Sc2NiSi2 (Immm)
functional: r2SCAN meta-GGA
largest atomic moment: 0.12 μB
magnetisation: 0.07 T
size of the spin polarisation at Fermi level: 3 %
lead of parallel spins over the best other order: 3 meV per magnetic atom

B2SeS (R3m)
functional: r²SCAN+rVV10
volume: 15.0 Å³/atom

LiFeCoGe (I$\bar{4}$m2)
functional: r2SCAN meta-GGA
formation energy: -0.04 eV/atom

NaAg$_{3}$O$_{2}$ (Ibam)
functional: r2SCAN meta-GGA
formation energy: -0.57 eV/atom

CuCdSi3As5 (P1)
functional: r2SCAN meta-GGA
density: 4.82 g/cm³
energy above competing phases: 19 meV/atom
cohesive energy: 3.46 eV/atom

CsInSb2 (C2/m)
functional: r²SCAN+rVV10
net magnetic moment: 0.00 μB/atom

BaCoIO$_{6}$ (P312)
functional: DFT (PBE)
formation energy: -1.21 eV/atom

Y$_{3}$RhTe$_{4}$ (Cc), start: r²SCAN
functional: G₀W₀@r²SCAN
least direct gap by G0W0 from r2SCAN: 1.00 eV
excess of the least direct gap over the band gap by G0W0 from r2SCAN: 0.00 eV

ScTiSi$_{2}$ (Amm2)
functional: r2SCAN meta-GGA
density: 3.78 g/cm³
energy above competing phases: 53 meV/atom
cohesive energy: 5.29 eV/atom
states at Fermi level: 0.43 per eV per atom

Sr$_{3}$CaTa$_{2}$O$_{9}$ (P$\bar{3}$m1)
functional: r²SCANh
formation energy: -3.29 eV/atom

LuSI (Pmmn)
functional: HSE06 hybrid DFT
calculated least direct gap: 3.41 eV

rutile MoO2 (P42/mnm)
functional: r²SCAN+U+rVV10
net magnetic moment: 0.67 μB/atom